Within SevenNet-l3i5 (machine-learned potential), V₂HfN in Cmmm, #65 (remark: without LO-TO splitting) is found to have a highest phonon wavenumber at q = 0 (without LO–TO splitting) of 558 cm⁻¹.
Within PBEsol, Zn₄Cu₃Ag in P4/mmm, #123 (remark: without LO-TO splitting) is found to have a highest phonon wavenumber at q = 0 (without LO–TO splitting) of 219 cm⁻¹.